Simulation summary

[PBEsol+D3(BJ)] AgAuAl₂O₄ in P6̄m2, No. 187: computed Eg = 0.5 eV